Calculated properties

## hydroxylated TiO2 (anatase) (001), 4.7 terminal OH/nm^2, reaction OH* + H2S → SH* + H2O (surface group's replacement), 1.28 nm² cell
transition-state theory on rev-vdW-DF2//r2SCAN+rVV10 results
remark: not checked against measurements; the products lie above the transition state
log10 of the number of barrier crossings per second per free site from the gas at 1 Torr, 100 °C: -3.5
log10 of the number of barrier crossings per second per free site from the gas at 1 Torr, 200 °C: -2.3
log10 of the number of barrier crossings per second per free site from the gas at 1 Torr, 300 °C: -1.5
log10 of the number of barrier crossings per second per free site from the gas at 1 Torr, 400 °C: -0.9
log10(k/s⁻¹) from the adsorbed state at 100 °C: 1.5
log10(k/s⁻¹) from the adsorbed state at 200 °C: 3.8

## zinc-blende gallium phosphide (#216), Ni interstitial, in the lowest form on its migration path
DFT-r2SCAN results
remark: not checked against measurements
relaxation volume in charge state 0: 5.9 Å³

## Na solute at the CSL-matched Cu(111)‖Ru(0001) interface, one solute atom per 0.72 nm², matched at 13:12 surface cells, rotated by 16.1°, Ru strained by -2.7% and -2.7%
DFT-PBEsol results
remark: the same calculation in r2SCAN missed its lab check; an idealized interface, with no sites tried inside the Ru; the conductor would break within itself first
free-surface minus interface segregation energy per solute atom (Rice-Wang, negative = embrittling), with the solute on the Ru fracture surface: -2.74 eV

## gaseous Fe(OAc)2, name: bis(acetato)iron
G0W0@ωB97X-D3(BJ)//ωB97X-D3(BJ) results
remark: not checked against measurements
IE of occupied level 1, numbered from the top with degenerate levels merged: 8.8 eV
IE of occupied level 2, numbered from the top with degenerate levels merged: 10.4 eV
IE of occupied level 3, numbered from the top with degenerate levels merged: 11.1 eV
IE of occupied level 4, numbered from the top with degenerate levels merged: 11.2 eV
IE of occupied level 5, numbered from the top with degenerate levels merged: 11.3 eV
IE of occupied level 6, numbered from the top with degenerate levels merged: 11.4 eV

## ZnEt2 adsorbed on graphite(0001), coverage 0.77 per nm², intact
r2SCAN+rVV10 results
surface deformation energy: 0.00 eV
adsorbate contribution to the deformation energy: 0.01 eV
E_int between the deformed adsorbate and surface: -0.57 eV
E_ads,nl (nonlocal dispersion part of the adsorption energy): -0.37 eV

## ligand redistribution Sn(C2H5)Cl3(g) + Zn(C2H5)2(g) → Sn(C2H5)2Cl2(g) + Zn(C2H5)Cl(g)
transition-state theory with Eckart tunneling on PBE0-D3(BJ)//ωB97X-D3(BJ) results
remark: not checked against measurements
base-10 logarithm of the limiting high-pressure rate constant k∞ in cm³ molecule⁻¹ s⁻¹ at 100 °C: -19.5
base-10 logarithm of the limiting high-pressure rate constant k∞ in cm³ molecule⁻¹ s⁻¹ at 200 °C: -18.8
base-10 logarithm of the limiting high-pressure rate constant k∞ in cm³ molecule⁻¹ s⁻¹ at 300 °C: -18.4
base-10 logarithm of the limiting high-pressure rate constant k∞ in cm³ molecule⁻¹ s⁻¹ at 400 °C: -18.1

## Pb at the Σ5 (310)[001] symmetric tilt grain boundary in bcc Mo, one solute atom per 0.78 nm²
RPBE results
remark: the same calculation in r2SCAN missed its lab check
solute binding energy at the most stable site relative to a substitutional site in bulk Mo, negative if bound: -1.07 eV

## F-terminated m-HfO2(-111) (18.3 F nm⁻²), N atom (bonded to 2 C and Sn, and to Hf of the surface; one of 2 alike) of intact adsorbed Sn(NMe2)4, coverage 0.76 per nm²
r2SCAN ΔSCF on r2SCAN+rVV10 geometries results
remark: not checked against measurements; the surface is metastable, as it has a lower form; a bond of the surface opens
N 1s binding energy shift with respect to N bound to 2 C and one Sn in gas-phase TDMASn: 2.66 eV
N 1s XPS binding energy shift due to initial-state effects, relative to N attached to 2 C and Sn in tetrakis(dimethylamino)tin (TDMASn) vapor: 3.86 eV
core-hole screening contribution to the nitrogen 1s shift relative to N bonded to 2 C and Sn in gaseous Sn(NMe2)4: -1.20 eV

## isolated Ru adatom on Cu(111) with 25% Co in the top layer
r2SCAN+rVV10 results
remark: not checked against measurements; the added element's arrangement is assumed
adatom migration barrier for hopping in the most favorable direction: 0.498 eV

## Ga2O3 in the amorphous phase, Ga atom (bonded to 4 O; 2.72 Å from the defect) at an O vacancy holding two H (charge +2; as one H on metal and a hydroxyl; the missing O was bonded to 3 Ga; nearest metals Ga at 1.9 Å, Ga at 2.3 Å, Ga at 2.5 Å, Ga at 2.7 Å and Ga at 2.9 Å)
LAK on r2SCAN geometries results
remark: such values missed their lab check; a learned potential made the glass
C_Q(⁷¹Ga): 8.9 MHz

## Ge-Ge bond oxidation of GeH(GeH3)2-GeH3 (germanium cluster model) by H2O2 with F⁻ in aqueous solution, 3 further explicit waters, etchant at 1 mol/L, its parts already together, one-step oxidation
LC-ωPBE-D3(BJ)/SMD//B3LYP-D4 results
remark: this method missed its lab check; ωB97M-V's barriers for Ge and SiGe are far above those from measured etch rates
maximum Gibbs energy rise from the reactants or any minimum to a later transition state at 25 °C: 189.7 kJ mol⁻¹
log10 k (Eyring, per bond, k in s⁻¹, 25 °C, 1 M preassociated etchant): -20.4

## substitutional chlorine impurity (Cl_O) in amorphous InGaZnO4 prepared by melt quenching at 270 K/ps, mean over sites
HISS results
remark: a learned potential made the glass; not checked against measurements; some of its traps are shallow in r2SCAN, and may ionise in a larger cell
transition level (-1/+1) below Ec: -0.21 eV